Calculated properties

Q: What does r²SCAN on HSE06 geometries give for strontium substituting for hafnium neighboring tungsten substituting for hafnium in monoclinic hafnium dioxide (P2_1/c) (charge -1, spin 1/2, about C1 symmetry, nucleus: O with 3 Hf at 2.08 to 2.37 Å, 1 W at 2.23 Å and 1 O at 2.33 Å, 2.23 Å from the atom with the most spin)?
A: The quadrupole coupling eQVzz/h of ¹⁷O is -2.06 MHz and the net spin on the atom (in its Voronoi cell) is 0.026 electrons.

Task: estimate the r²SCAN result for an isolated [110] nanowire with a diameter of 0.44 nm, made of Al3Ru2 (I4/mmm) (5 atoms per repeat, as Al3Ru2) (remark: magnetic here, unlike the bulk, perhaps spuriously).
Answer: mean change in bond length on relaxing from the ideal cut -3.8 % and largest distance between nuclei across the wire 3.0 Å

Q: What does r²SCAN + harmonic transition-state theory give for I_i diffusion in hafnium mononitride (HfN) (Fm-3m) (at rest I takes a site of N and pushes that atom out, under 1 bar each of HI and H2, as if the solution stayed dilute and no compound formed) (remark: not checked against measurements; the lowest interstitial has a host atom off its site, which may take a high barrier to reach; the small cell strains the interstitial, raising its energy; the small cell strains the saddle, raising its energy; a lower path may have been missed; reaching this path from the most stable site may cost more)?
A: The log10 of the permeability in atoms/(m s) (100 °C) is -224.1, the log10 of the permeability in atoms/(m s) (400 °C) is -116.7 and the log10 of the permeability in atoms/(m s) (800 °C) is -66.7.

Q: What does r²SCAN give for BAs (F-43m) at a substitutional Be doping level of 5.7×10²⁰ cm⁻³ (B-site dopant fraction x = 1.56%) (periodic array of neutral dopants, at the undoped r2SCAN lattice, site symmetry -43m) (remark: not checked against measurements)?
A: The mean nearest-neighbor distance of Be is 2.129 Å, the displacement of Be from the lattice site is 0.00 Å and the mean nearest-neighbor distance of the replaced atom in the undoped host is 2.072 Å.

Q: What does HSE06 on r²SCAN+rVV10 geometries give for Br-substituted 2H-MoSe2 (P63/mmc, 2.08% of Se replaced, N_Br = 6.7×10²⁰ cm⁻³) (bulk layered crystal, periodic array of neutral dopants, at the undoped r2SCAN+rVV10 lattice, no spin-orbit coupling) (remark: not checked against measurements; unreliable, as the coarse k-mesh may polarize the carriers falsely; its carriers are neither clearly free nor bound)?
A: The spin splitting of the valence band edge (minority minus majority) is 0.010 eV and the spin splitting of the conduction band edge (minority minus majority) is 0.010 eV.

Q: What does HSE give for boron substituting for magnesium neighboring nitrogen substituting for oxygen in periclase (magnesia) (charge +1, spin 1/2, about Cs symmetry, nucleus: O with 1 B at 1.41 Å and 4 Mg at 2.16 to 2.25 Å, 2.44 Å from the atom with the most spin, mean of 2 alike) (remark: this charge is never the stable one)?
A: The net p spin on the atom (in its PAW sphere) is 0.030 electrons.

Task: estimate the r²SCAN result for Ti at the coherent interface of Ir(111) with Ru(0001) (one solute atom per 0.77 nm², matched at 1:1 surface cells, rotated by 0°, Ru strained by 0.5% and 0.5%) (remark: not checked against measurements; an idealized interface, with no sites tried inside the Ru; the conductor would break within itself first).
Answer: free-surface segregation energy from a substitutional site in bulk Ir (negative if bound) (solute on the Ru fracture surface) 2.16 eV

Q: What does rev-vdW-DF2 give for atomic H adsorbed on Rh(211) precovered with 11.2 H per nm² (1.07 nm² cell)?
A: The net Bader charge on the adsorbate is -0.13 e, the work function change on adsorption is -0.02 eV and the highest harmonic wavenumber of the adsorbate is 1322 cm-1.

Q: What does LC-ωPBE-D3(BJ)/SMD//B3LYP-D4 give for the oxidation of the Si-Si bond in the silicon cluster model SiHF2-SiH3 by aqueous H2O2/NH3 (3 further explicit waters, etchant at 1 mol/L, its parts already together, multistep oxidation) (remark: this method missed its lab check)?
A: The Gibbs energy of the reactant complex relative to the separated reactants (25 °C) is 25.8 kJ/mol, the Gibbs energy of the first transition state relative to the separated reactants (Si-O forms and H transfer, 25 °C) is 29.6 kJ/mol, the Gibbs energy of the intermediate relative to the separated reactants (adduct, 25 °C) is -10.4 kJ/mol, the Gibbs energy of the second transition state relative to the separated reactants (Si-O forms, Si-Si breaks, O-O breaks and H transfer, 25 °C) is 38.6 kJ/mol and the Gibbs energy of the product complex relative to the separated reactants (25 °C) is -556.7 kJ/mol.

Task: estimate the r²SCAN result for strontium substituting for hafnium neighboring tantalum substituting for hafnium in hafnium zirconate (HfZrO4) (Pc) (polar orthorhombic phase, Hf and Zr in alternate (001) planes, charge -1) (remark: such values missed their lab check, which had only other elements).
Answer: initial-state Zr 3d binding-energy shift from the perfect crystal (one atom 3.3 Å from the defect's centre) -0.41 eV

Task: estimate the r²SCAN result for niobium substituting for aluminum in sapphire (aluminium oxide) (net spin 1 μB at charge +1 and 2 μB at charge 0) (remark: such values missed their lab check).
Answer: relaxation energy (charge +1, from the geometry of charge 0) 1.13 eV, Huang Rhys factor (charge +1, from the geometry of charge 0) 14, effective phonon energy (charge +1, along the +1/0 configuration coordinate) 69 meV, relaxation energy (charge 0, from the geometry of charge +1) 1.17 eV, Huang Rhys factor (charge 0, from the geometry of charge +1) 15 and effective phonon energy (charge 0, along the +1/0 configuration coordinate) 68 meV

Q: What does r²SCAN+rVV10 give for wurtzite Al0.75Sc0.25N with Ca on 2.08% of the cation sites and O on 2.08% of the anion sites (stress-free, one quasi-random Al35Sc12CaN47O cell, lowest unconstrained path found for polarization reversal in 48 formula units)?
A: The volume per cation site (at the transition state) is 22.94 Å³, the c/a ratio (at the transition state) is 1.544 and the calculated band gap (at the transition state) is 2.93 eV.

Q: What does PBEsol ΔSCF on r²SCAN+rVV10 geometries give for a surface Si atom (bonded to Cl and 2 Si, and to B of the adsorbate; 1.8 Å below the adsorbate-free surface's top heavy atom) beside reacted BH3 (inserted into a surface Si-Si bond) on Cl-covered Si(100)-p(2×1) with all dimers doubly occupied (one Cl per dimer Si) (coverage 0.85 per nm²) (remark: its lab check passed, but had no case like this; other products may be lower)?
A: The core-level Si 2p3/2 binding energy (from the vacuum level of the adsorbate-free surface, calibrated to one measured line) is 106.64 eV and the core-level Si 2p3/2 binding-energy shift (relative to the substrate's own line) is 1.63 eV.

Task: estimate the RPBE//rev-vdW-DF2 result for AlH(CH3)F(ads) → AlHF(ads) + CH3(ads) on mixed-terminated (Al/Ru) RuAl(110) (remark: this method puts whole depositions too far uphill).
Answer: reaction energy (each species adsorbed separately) -0.04 eV

Task: estimate the G0W0@ωB97X-D3(BJ)//ωB97X-D3(BJ) result for gaseous VEtCl3 (name: trichloro(ethyl)vanadium) (remark: not checked against measurements).
Answer: binding energy of occupied level 13 (counted from the highest, with levels of like energy grouped) 13.7 eV, binding energy of occupied level 14 (counted from the highest, with levels of like energy grouped) 14.0 eV, binding energy of occupied level 15 (counted from the highest, with levels of like energy grouped) 14.1 eV, binding energy of occupied level 16 (counted from the highest, with levels of like energy grouped) 15.3 eV, binding energy of occupied level 17 (counted from the highest, with levels of like energy grouped) 16.2 eV and binding energy of occupied level 18 (counted from the highest, with levels of like energy grouped) 20.8 eV

Task: estimate the r²SCAN+rVV10 on r²SCAN geometries result for one impact of a neutral 25 eV Ne atom on a-Si3N4 with F and NH after structural rearrangement (incident along the normal, aimed at a point 0.1 Å from the highest Si atom, on a line that passes 0.69 Å from F 0.6 Å above the top and 0.10 Å from Si 0.8 Å below the top, slab at 0 K, at the moment of the greatest force on the projectile) (remark: not checked against measurements; one trajectory, not a mean; a learned potential made the glass).
Answer: potential energy (relative to the slab at rest and the projectile far away) 9.60 eV

Q: What does LDA on r²SCAN+rVV10 geometries give for (001)-oriented polar orthorhombic ZrO2 (space group Pca2_1) between short-circuited (110)-oriented chromium electrodes (8 cation planes thick, bcc Cr strained to fit the film, abrupt single-domain model, polarization counted from cubic fluorite) (remark: the same calculation in HSE06 missed its lab check)?
A: The electron barrier (interface that the polarization points away from) is 1.09 eV, the electron barrier (interface that the polarization points toward) is 0.94 eV, the hole barrier (interface that the polarization points away from) is 2.74 eV and the hole barrier (interface that the polarization points toward) is 2.89 eV.

Q: What does r²SCAN give for oxygen-vacancy–fluorine complex near the interface of an amorphous Hf0.5Zr0.5O2 film on amorphous SiO2 (0.3 Å into the amorphous Hf0.5Zr0.5O2 from interface 1) (remark: one site in one model; a metastable level in HSE06; the same calculation in HSE06 missed its lab check)?
A: The transition level above valence band of amorphous Hf0.5Zr0.5O2 (+1/0) is 3.87 eV.

Q: What does r²SCAN give for vanadium substituting for aluminum in rhombohedral lanthanum aluminum oxide (R-3c) (in its lowest form at each charge) (remark: rough, as the host's stress is far from linear; not checked against measurements)?
A: The relaxation volume (charge 0) is 6.2 Å³.

Task: estimate the RPBE on r²SCAN+rVV10 geometries result for (001)-oriented polar orthorhombic Hf0.5Zr0.5O2 (space group Pca2_1) between short-circuited (110)-oriented tungsten electrodes (8 cation planes thick, ordered alloy, bcc W strained to fit the film, abrupt single-domain model, polarization counted from cubic fluorite, with Mg in place of all the outermost cations and 1 O removed for each outermost cation at its top interface, polarized toward the top interface) (remark: not checked against measurements; the film became distorted at an interface).
Answer: shift of the top interface's electron barrier from the stoichiometric interface's 0.38 eV

Task: estimate the PBE0-D3(BJ)//ωB97X-D3(BJ) result for the gas-phase abstraction Rh(Me-amd)(CO)2 + Br → Rh(CH3NC(CH2)NCH3)(CO)2 + HBr (Me-amd: N,N'-dimethylacetamidinate) (remark: the same calculation in ωB97M-V missed its lab check on activation energies; the saddle lies below the separated products).
Answer: activation enthalpy at 298 K (from separated reactants, doublet path) 16.2 kJ/mol

Task: estimate the r²SCAN ΔSCF result for a Ga atom (neighbours O at 1.86, 1.86 and 1.87 Å; H at 1.55 Å; nearest metal Ga at 3.23 Å; 1.55 Å from the defect) at an O vacancy holding one H (charge +1; as H on metal; the missing O was bonded to 1 In and 2 Ga; nearest metals Ga at 1.7 Å, In at 2.2 Å, Ga at 2.8 Å, Ga at 3.0 Å and Ga at 3.3 Å) in amorphous InGaO_x (In/Ga = 1/5) (remark: not checked against measurements; a learned potential made the glass; includes a lasting rearrangement of the glass; without the cell's charged background, about 0.2 eV higher per unit of positive charge).
Answer: core-level Ga 2p binding-energy shift (relative to its element's mean in the defect-free film) -0.47 eV

Task: estimate the GGA-PBEsol result for polar orthorhombic ZrO2 (No. 29) with 1.56% of the anions replaced by C and 1.56% of the O sites vacant to balance charge (stress-free, Zr32CO62 cell) (remark: not checked against measurements).
Answer: lattice constant a 5.234 Å, lattice constant b 5.071 Å and lattice constant c 5.092 Å

Q: What does PBE0-D3(BJ)//ωB97X-D3(BJ) give for the gas-phase ligand exchange Nb((CH3)3CN)(N(CH3)2)3 + SiH2I2 → Nb((CH3)3CN)(N(CH3)2)2I + SiH2IN(CH3)2 (remark: not checked against measurements)?
A: The reaction enthalpy at 298 K is -94.2 kJ/mol.